Crystal	Space group	Case	Method	Remark	Plasma energy from the DMFT conductivity integrated up to 0.5 eV [eV]
MnFe4Si3	Amm2	-	r2SCAN+DMFT at 600 K with a fixed double counting, paramagnetic, from the conductivity under 0.5 eV	-	3.31
MnSn2	I4/mcm	-	r2SCAN+DMFT at 600 K with a fixed double counting, paramagnetic, from the conductivity under 0.5 eV	-	4.49
Co1 Sb3 Zr5	P63/mcm	-	r2SCAN+DMFT at 600 K with no U on the anions and a fixed double counting, paramagnetic, from the conductivity under 0.5 eV	-	3.95
LaYMn4Si4	P4/mmm	-	r2SCAN+DMFT at 600 K with a fixed double counting, paramagnetic, from the conductivity under 0.5 eV	-	3.03
Co6 Sc12 Sn1	Im-3	-	r2SCAN+DMFT at 600 K with a fixed double counting, paramagnetic, from the conductivity under 0.5 eV	-	3.14
Co4Ga3Ge	Im-3m	u: 3.0, double counting: fixed, bands: r2scan, kelvin: 600, wavelength: 5000	r2SCAN+DMFT at 600 K with U = 3 eV and a fixed double counting, paramagnetic, from the conductivity under 0.5 eV	-	4.50
B2 Mn1 Ti2	P4/mbm	-	r2SCAN+DMFT at 600 K with a fixed double counting, paramagnetic, from the conductivity under 0.5 eV	-	3.68
Ga1 Mn6 Sn5 Zr1	P-6m2	j: 0.55, double counting: fixed, bands: r2scan, kelvin: 600, wavelength: 5000	r2SCAN+DMFT at 600 K with J = 0.55 eV and a fixed double counting, paramagnetic, from the conductivity under 0.5 eV	-	3.37
BaFe4Sb12	Im-3	-	r2SCAN+DMFT at 600 K with no U on the anions and a fixed double counting, paramagnetic, from the conductivity under 0.5 eV	-	2.14
tetragonal Mn2Sb	-	-	r2SCAN+DMFT at 600 K with no U on the anions and a fixed double counting, paramagnetic, from the conductivity under 0.5 eV	-	2.90
B4 Mn2 W1	Immm	-	r2SCAN+DMFT at 600 K with a fixed double counting, paramagnetic, from the conductivity under 0.5 eV	-	4.78
Mg1 Ni4 O8	R3m	double counting: following, bands: r2scan, kelvin: 600, wavelength: 633	r2SCAN+DMFT at 600 K with no U on the anions, paramagnetic, from the conductivity under 0.5 eV	as a metal, which may be false	1.51
N3 Ti2 Zr2	C2/m	-	r2SCAN+DMFT at 600 K with no U on the anions, paramagnetic, from the conductivity under 0.5 eV	-	4.47
B2 Mn1 Mo2	P4/mbm	-	r2SCAN+DMFT at 600 K with a fixed double counting, paramagnetic, from the conductivity under 0.5 eV	-	4.54
Ir1 O4 Ti1	Cmmm	-	r2SCAN+DMFT at 600 K with no U on the anions, paramagnetic, from the conductivity under 0.5 eV	-	2.75
Mg2Mn3Al	P63/mmc	double counting: fixed, bands: r2scan, kelvin: 600, wavelength: 5000	r2SCAN+DMFT at 600 K with a fixed double counting, paramagnetic, from the conductivity under 0.5 eV	-	3.95
Ti8C2N3	C2/m	-	r2SCAN+DMFT at 600 K with no U on the anions, paramagnetic, from the conductivity under 0.5 eV	-	3.68
Ge2 Mn1	I4/mcm	-	r2SCAN+DMFT at 600 K with a fixed double counting, paramagnetic, from the conductivity under 0.5 eV	-	4.09
VCo	Pm-3m	u: 0.0, j: 0.0, double counting: fixed, kelvin: 600, wavelength: 248	r2SCAN+DMFT at 600 K with U = 0 eV, J = 0 eV and a fixed double counting, paramagnetic, from the conductivity under 0.5 eV	-	6.58
BiReO4	Cmcm	-	r2SCAN+DMFT at 600 K with no U on the anions, paramagnetic, from the conductivity under 0.5 eV	-	3.47
Ca1 N1 Ni1	P42/mmc	-	r2SCAN+DMFT at 600 K with no U on the anions, paramagnetic, from the conductivity under 0.5 eV	-	3.80
Al2 Mn1 Ni1	P4/mmm	-	r2SCAN+DMFT at 600 K with a fixed double counting, paramagnetic, from the conductivity under 0.5 eV	-	3.91
Li1 O2 Ti1	I41/amd	-	r2SCAN+DMFT at 600 K with no U on the anions, paramagnetic, from the conductivity under 0.5 eV	-	3.82
Fe2NiAl	F-43m	double counting: fixed, bands: r2scan, kelvin: 600, wavelength: 5000	r2SCAN+DMFT at 600 K with a fixed double counting, paramagnetic, from the conductivity under 0.5 eV	-	3.56
N2 Pt1 Ti3	P63/mmc	-	r2SCAN+DMFT at 600 K with no U on the anions, paramagnetic, from the conductivity under 0.5 eV	-	4.56
Fe8 Ga1 Hf3	R3m	-	r2SCAN+DMFT at 600 K with a fixed double counting, paramagnetic, from the conductivity under 0.5 eV	-	4.27
D03-ordered Fe3Al	-	-	r2SCAN+DMFT at 600 K with a fixed double counting, paramagnetic, from the conductivity under 0.5 eV	-	3.26
Mn4FeAl5	P4/mmm	-	r2SCAN+DMFT at 600 K with a fixed double counting, paramagnetic, from the conductivity under 0.5 eV	-	3.91
Hf1 N1 Ti1	Pmn21	double counting: following, bands: r2scan, kelvin: 600, wavelength: 633	r2SCAN+DMFT at 600 K with no U on the anions, paramagnetic, from the conductivity under 0.5 eV	-	3.91
Heusler TiMnCo2	Fm-3m	double counting: fixed, bands: r2scan, kelvin: 600, wavelength: 5000	r2SCAN+DMFT at 600 K with a fixed double counting, paramagnetic, from the conductivity under 0.5 eV	-	3.73
Fe3 Ge1	Pm-3m	double counting: fixed, bands: r2scan, kelvin: 600, wavelength: 5000	r2SCAN+DMFT at 600 K with a fixed double counting, paramagnetic, from the conductivity under 0.5 eV	-	4.31
Al1 Fe3 Tb2	R-3m	-	r2SCAN+DMFT at 600 K with a fixed double counting, paramagnetic, from the conductivity under 0.5 eV	-	4.26